{"formula": "bare TiN(100)", "case": "C atom (bonded to 2 H, C and Ga) of intact adsorbed GaEt3, coverage 0.86 per nm²", "xc": "RPBE ΔSCF on r2SCAN+rVV10 geometries", "remark": "its lab check passed, but had no case like this; the hole is probably overscreened in this small cell", "core-level C 1s binding energy (from the Fermi level, calibrated to one measured line) [eV]": 284.74}
{"formula": "neutral Co atom interacting with a neutral Nb atom in vacuum", "case": "lowest unrestricted SCF solution located", "xc": "scalar-relativistic r2SCAN", "net number of unpaired spins (0.6 Å apart)": 4, "net number of unpaired spins (0.7 Å apart)": 2, "net number of unpaired spins (0.8 Å apart)": 2, "net number of unpaired spins (0.9 Å apart)": 2, "net number of unpaired spins (1.3 Å apart)": 2, "net number of unpaired spins (1.4 Å apart)": 2}
{"formula": "amorphous Al2O3 with 7.2 F atoms/nm²", "case": "surface F atom (bonded to Al; 0.3 Å above the adsorbate-free surface's top heavy atom) beside intact adsorbed EtSH, at a coverage of 0.90/nm²", "xc": "PBEsol ΔSCF on r2SCAN+rVV10 geometries", "remark": "its lab check passed, but had no case like this; one small patch, and a learned potential made the glass; the surface is metastable, as it has a lower form; a bond of the surface opens", "core-level F 1s binding energy (from the vacuum level of the adsorbate-free surface, calibrated to one measured line) [eV]": 691.28}
{"formula": "freestanding (-101)-oriented monoclinic HfO2 (P21/c) thin film with a thickness of 8 cation layers", "case": "with 1 × (3 O → 2 N) substitution on each surface per 35 Å² cell", "xc": "r2SCAN+rVV10", "remark": "not checked against measurements", "mean bond length in cation layer 1 (counted from the surface, mean of both faces) [Å]": 2.038, "mean bond length in cation layer 2 (counted from the surface, mean of both faces) [Å]": 2.137, "mean bond length in cation layer 3 (counted from the surface, mean of both faces) [Å]": 2.153, "mean bond length in cation layer 4 (counted from the surface, mean of both faces) [Å]": 2.129}
{"formula": "methylated amorphous SiO2 with 2.8 Si-CH3/nm² and 1.4 OH/nm² (model of SiOCH)", "case": "reaction O-[C3H9Si]* + Ru(EtCp)2 → O-Ru(EtCp)* + [C3H9Si]EtCp (Ru(EtCp)2 = bis(ethylcyclopentadienyl)ruthenium) at a full inhibitor layer of (dimethylamino)trimethylsilane (bound by SiMe3(NMe2) + H* → SiC3H9* + C2H7N; 0.7 per nm²), in-plane cell area 1.45 nm², pressure of the gas 10 Pa", "xc": "transition-state theory on rev-vdW-DF2//r2SCAN+rVV10", "remark": "not checked against measurements; a higher saddle may lie on the way; from a constrained structure, not a true saddle; one patch of a glass that a learned potential made; the slab may have a lower form; with estimated vibrations", "log10 of the rate constant of the reaction from the adsorbed state in s⁻¹ (250 °C)": -22.3}
{"formula": "amorphous In-Ga oxide (In:Ga = 1:1)", "case": "Ga atom (neighbours O at 1.85, 1.87 and 1.88 Å; H at 1.54 Å; nearest metal Ga at 3.00 Å; 1.54 Å from the defect) at an O vacancy holding one H (charge -1; as H on metal; the missing O was bonded to 2 In and 1 Ga; nearest metals In at 1.8 Å, In at 2.1 Å, Ga at 2.1 Å, In at 3.7 Å and Ga at 3.7 Å)", "xc": "LAK ΔSCF on r2SCAN geometries", "remark": "not checked against measurements; a learned potential made the glass; metals trap two of the electrons, and in HSE06 such forms are almost never as stable as charge +1; without the cell's charged background, about 0.2 eV higher per unit of positive charge", "core-level Ga 2p binding-energy shift (relative to its element's mean in the defect-free film) [eV]": -0.39}
{"formula": "3C-SiC", "sg": "F-43m", "case": "Ge on C's site, neutral, 1e20 defects/cm³", "xc": "r2SCAN + T-matrix and Boltzmann transport", "remark": "this method missed its lab check; may not be converged in the phonon mesh", "lattice thermal conductivity at 200 K [W/(m K)]": 317, "lattice thermal conductivity at 400 K [W/(m K)]": 175, "lattice thermal conductivity at 600 K [W/(m K)]": 124}
{"formula": "clean Cu(111)", "case": "O atom (bonded to Mo) of intact adsorbed MoOCl4, at a coverage of 1.14/nm²", "xc": "r2SCAN on r2SCAN+rVV10 geometries", "remark": "at best metastable, as a reacted form is lower", "Bader charge of O (ground state) [e]": -0.72}
{"formula": "Ru(0001) surface with a 1/4 ML p(2×2) oxygen adlayer in hcp hollow sites", "case": "F atom (bonded to 3 Ru of the surface) of reacted CF (split into CO (with O from the slab, on Ru) and F (on Ru)), at a coverage of 0.99/nm²", "xc": "r2SCAN on r2SCAN+rVV10 geometries", "remark": "other products may be lower", "Bader charge of F (ground state) [e]": -0.66, "Bader charge of F (with the core hole, counting its charge) [e]": -0.05, "adsorbate's gain of Bader electrons with the core hole (which overstates the charge transfer)": 0.41}
{"formula": "β-Si3N4(0001) with NH2 and NH coverages of 6.0 and 6.0 nm⁻²", "case": "etch step (*N)2(*NH)SiH + HF(g) + H2O(g) → (*N)2(*NH)SiF + H2(g) + H2O(g) (HF replacing H, with H2O as the proton's relay), 1.50 nm² slab model", "xc": "HSE06-D3(BJ)//r2SCAN+rVV10", "remark": "r2SCAN+rVV10 missed its lab check on barriers; a higher saddle may lie on the way", "activation barrier (from the adsorbed state) [eV]": 2.11, "transition-state energy (relative to the separated reactants) [eV]": 0.87, "reverse barrier (from the adsorbed products) [eV]": 2.79}
{"formula": "gaseous GeCl2(NEtMe)⁺", "case": "singlet, cation of: dichloro(ethylmethylamido)germanium", "xc": "ωB97X-D3(BJ)", "remark": "the ion is at best metastable", "Hirshfeld charge on the Ge atom [e]": 0.65, "Hirshfeld charge on each Cl atom [e]": 0.05, "Hirshfeld charge on the ethylmethylamido ligand [e]": 0.25}
{"formula": "amorphous InGaZnO4", "case": "O atom (bonded to 2 Ga and 1 Zn; 3.01 Å from the defect) at interstitial H (charge -1; as H on metal; nearest metals Zn at 1.7 Å, Zn at 1.8 Å, Ga at 3.0 Å, Ga at 3.0 Å and Zn at 3.2 Å)", "xc": "r2SCAN", "remark": "not checked against measurements; a learned potential made the glass; usually not the lowest form at this charge; without the cell's charged background, about 0.2 eV higher per unit of positive charge; with the core hole its sign may differ", "initial-state O 1s binding-energy shift (relative to its element's mean in the defect-free film) [eV]": -0.15, "initial-state O 1s binding-energy shift (relative to the same atom without the defect) [eV]": -0.06}
{"formula": "transition state in the aqueous cleavage of the Ge-Si bond of GeH2(SiH3)-SiH3 (a cluster model of SiGe) by HF with HCl", "case": "3 further explicit waters, etchant at 1 mol/L, its parts already together, direct path with no adduct; at this point: Ge-F forms, Ge-Si breaks and 3 H transfers", "xc": "B3LYP-D4/C-PCM", "Ge-Si distance (bond to the leaving group) [Å]": 2.624, "magnitude of the imaginary frequency [cm-1]": 984, "Ge-F distance (forming bond) [Å]": 2.730, "angle between the forming bond and the bond to the leaving group [degrees]": 161}
{"formula": "addition MoO2Br2(g) + CH3OH(g) → MoO(CH3O)(OH)Br2(g)", "xc": "ωB97M-V//ωB97X-D3(BJ)", "remark": "not checked against measurements", "reaction enthalpy at 298 K [kJ/mol]": -28.7, "Gibbs energy of reaction at 100 °C and 1 bar [kJ/mol]": 33.2, "Gibbs energy of reaction at 200 °C and 1 bar [kJ/mol]": 50.0, "Gibbs energy of reaction at 300 °C and 1 bar [kJ/mol]": 66.5, "Gibbs energy of reaction at 400 °C and 1 bar [kJ/mol]": 82.8}
{"formula": "rutile cell of 8 TiO2 formula units in which 1 La and 1 V occupy Ti sites", "case": "lowest-energy configuration found, relaxed to zero stress, space group P1, ideal rutile axes with a ≤ b, single domain at 0 K and constant strain", "xc": "LDA", "remark": "the same calculation in r2SCAN+rVV10 missed its lab check; the rutile cell is partly reconstructed; the cell is polar, so this may be a frozen ferroelectric's response; undoped rutile TiO2 comes out much too soft", "mean static permittivity": 34.9, "static permittivity along a": 31.2, "static permittivity along b": 31.9, "static permittivity along c": 41.7}
{"formula": "zinc-blende SiGe", "case": "complex of hydrogen at an interstitial site and a silicon-site vacancy, an ordered alloy, charge -2, spin 1/2, about Cs symmetry, nucleus: Ge with 3 Si at 2.41 to 2.47 Å and 1 H at 2.69 Å, with the most spin, mean of 2 alike", "xc": "r2SCAN on HSE06 geometries", "remark": "the isotropic part lacks core polarization", "isotropic ⁷³Ge hyperfine coupling a [MHz]": -184, "axial ⁷³Ge hyperfine coupling b (A∥ = a + 2b) [MHz]": -8.42}
{"formula": "three-coordinated Ge defect (2 × Ge, 1 × O neighbors) near the interface of Ge(001) with GeO2", "case": "0.9 Å into the Ge from interface 1, total charge 0, reaction: Ge-H + H′2 → Ge-H′ + HH′", "xc": "HISS", "remark": "one path at one site in one model; an end point may not be fully relaxed; more than one step, with one saddle converged; not checked against measurements", "energy of the transition state relative to the neutral passivated site alone and H2 in the gas [eV]": 3.21}
{"formula": "the gas-phase reaction Ni(acac)2 → Ni(acac)(CH3) + CH3C(O)CHCO", "case": "acac: acetylacetonate", "xc": "transition-state theory on r2SCAN-D4//PBE0-D3(BJ) with Lindemann falloff", "remark": "the same calculation in ωB97M-V missed its lab check on main-group rates; the saddle lies below the separated products; the program warned about an electronic state; a ground state's spin is unsure; a bond opens before this saddle, over an unknown barrier; the products need a change of spin", "log10 of an upper bound on the rate constant in s⁻¹ (300 °C, in 100 Pa of N2)": -4.4}
{"formula": "clean Mo(100) surface after uptake of 5.1 F atoms/nm²", "case": "A = 0.79 nm² per surface cell", "xc": "r2SCAN+rVV10", "remark": "r2SCAN+rVV10's magnetism here may be an artefact", "mean Bader charge before the modification (surface Mo bonded to 1 F of the added atoms) [e]": -0.10, "mean Bader charge after the modification (surface Mo bonded to 1 F of the added atoms) [e]": 0.26, "mean length of the intact back bonds to Mo before the modification (surface Mo bonded to 1 F of the added atoms) [Å]": 2.713, "mean length of the intact back bonds to Mo after the modification (surface Mo bonded to 1 F of the added atoms) [Å]": 2.818}
{"formula": "the gas-phase reaction Co(acac)(CO)2 → Co(CO)2 + acac", "case": "acac: acetylacetonato", "xc": "a collision-limit estimate on r2SCAN-D4//PBE0-D3(BJ)", "remark": "not checked against measurements; a ground state's spin is unsure", "log10 of an upper bound on the high-pressure rate constant in s⁻¹ (200 °C)": -21.3, "log10 of an upper bound on the high-pressure rate constant in s⁻¹ (300 °C)": -14.3, "log10 of an upper bound on the high-pressure rate constant in s⁻¹ (400 °C)": -9.3}
{"formula": "gas-phase reaction Mg(tBu)2 → MgH(tBu) + Me2C=CH2", "xc": "r2SCAN-D4//PBE0-D3(BJ)", "remark": "not checked against measurements", "activation enthalpy at 298 K (one step) [kJ/mol]": 112.6}
{"formula": "monoclinic Hf0.5Zr0.5O2 (P21/c) alloyed with Ti at 6.25% of the metal sites", "case": "film constrained in plane to the (001) net of the polar phase, biaxially strained by -1%, own lowest-energy orientation, alloy modeled by one Hf15Zr15Ti2O64 SQS", "xc": "r2SCAN+rVV10", "density [g/cm³]": 7.951, "effective polar phonon frequency [cm-1]": 351}
{"formula": "gas-phase dissociative ionization e⁻ + InHMe → InMe + H⁺ + 2 e⁻", "xc": "r2SCAN-D4//ωB97X-D3(BJ)", "remark": "not checked against measurements", "thermochemical threshold energy at 0 K [eV]": 15.12}
{"formula": "HfO2/SiO2 on (001) Si0.5Ge0.5 coherently strained to silicon", "case": "Si atom (bonded to 2 O at 1.63 to 1.65 Å and 2 Ge at 2.34 to 2.39 Å; 0.5 Å into the Si0.5Ge0.5 from the Si0.5Ge0.5/SiO2 interface at the channel's upper face) in a stack", "xc": "PBEsol ΔSCF on HSE06 geometries", "remark": "atoms' shifts narrowly missed their lab check; one small model of the interface; the alloy is an ordered stand-in; the frozen core made Si's shifts 12% too large in test molecules", "core-level Si 2p binding-energy shift (relative to the mean line inside the Si0.5Ge0.5) [eV]": 1.54, "initial-state part of the Si 2p shift (relative to the mean line inside the Si0.5Ge0.5) [eV]": 0.84, "final-state (screening) part of the Si 2p shift (relative to the mean line inside the Si0.5Ge0.5) [eV]": 0.70}
{"formula": "p(2×2) asymmetric-dimer reconstruction of clean Ge(100)", "case": "Si atom (in ClH2Si; bonded to 2 H and Cl, and to Ge of the surface) of reacted SiH2Cl2 (split into ClH2Si (on Ge) and Cl (on Ge)), at a coverage of 0.78/nm²", "xc": "r2SCAN ΔSCF on r2SCAN+rVV10 geometries", "remark": "not checked against measurements; other products may be lower", "core-level Si 2p3/2 binding-energy shift (relative to Si bonded to 2 H and 2 Cl in gaseous SiH2Cl2) [eV]": -3.11, "initial-state part of the Si 2p3/2 shift (relative to Si bonded to 2 H and 2 Cl in gaseous SiH2Cl2) [eV]": -0.71, "final-state (screening) part of the Si 2p3/2 shift (relative to Si bonded to 2 H and 2 Cl in gaseous SiH2Cl2) [eV]": -2.40}
{"formula": "C15 KBi2", "case": "r2SCAN lattice parameters and atomic positions", "xc": "r2SCAN + Boltzmann transport with a constant mean free path", "remark": "this method missed its lab check; without dispersion, so weakly bound layers or chains may lie too far apart; the bands' parts of the mean Hall coefficient nearly cancel, so unequal scattering could change even its sign", "apparent carrier density from the size of the mean Hall coefficient at 295 K [×10²² cm⁻³]": 10.3, "Hall mobility at 295 K per nm of mean free path [cm²/(V s)]": 0.420}
{"formula": "second transition state in the aqueous cleavage of the Ti-N bond of Ti(OOH)(OH)2-NHTi(OH)3 (a cluster model of titanium nitride in peroxide) by HF2⁻", "case": "3 further explicit waters, etchant at 1 mol/L, a path on which the metal first binds the new group; at this point: Ti-F forms", "xc": "ωB97M-V/SMD//B3LYP-D4", "Ti-N Wiberg bond order (bond to the leaving group)": 0.37, "intrinsic atomic orbital charge on the central Ti [e]": 1.39, "intrinsic atomic orbital charge on the leaving N [e]": -0.94, "Ti-F Wiberg bond order (forming bond)": 0.05}
{"formula": "gas-phase dissociation NEt2⁺ (rearranged) → NEt + C2H5⁺", "case": "parent molecule: diethylaminyl radical", "xc": "ωB97M-V//ωB97X-D3(BJ)", "remark": "not checked against measurements", "dissociation energy at 0 K [eV]": 6.04}
{"formula": "Ag", "sg": "Fm-3m", "case": "jump of one solute Pd atom into a neighboring Ag vacancy, 2.9 Å jump with fractional vector 0, 0.5, 0.5", "xc": "PBEsol", "remark": "not checked against measurements", "energy barrier [eV]": 1.01}
{"formula": "interstitial H in the subsurface of Ni/Si-terminated NiSi(010)", "case": "axes b < a < c, 1.7 H atoms/nm², most stable site up to 2.15 Å deep", "xc": "r2SCAN+rVV10 on rescaled rev-vdW-DF2 geometries", "remark": "the same calculation in rev-vdW-DF2 missed its lab check on pure metals", "absorption energy (H taken from gaseous ½ H2, negative if exothermic) [eV]": 0.78, "energy relative to H on the surface [eV]": 1.29}
{"formula": "antipolar orthorhombic (Pbca) Hf0.5Zr0.5O2 doped with 3.12 cat.% Ca, charge-compensated by oxygen vacancies on 1.56% of the O sites", "case": "film constrained in plane to the (001) net of the polar phase, biaxially strained by +1%, own lowest-energy orientation, alloy modeled by one Zr16Hf15CaO63 SQS", "xc": "r2SCAN+rVV10", "effective coordination number of O": 3.4, "mean bond length of O [Å]": 2.143}
{"formula": "surface reaction RhCl(PF3)2(ads) + Al(ads) → Rh(PF3)2(ads) + AlCl(ads) on Rh(211)", "xc": "harmonic transition-state theory on RPBE//rev-vdW-DF2", "remark": "the barrier may be far too high, as the path may not begin at the reactant's lowest pose; only an estimate, as no saddle converged", "log10 of the backward rate constant in s⁻¹ (300 °C, per site at unit coverages)": 0.0}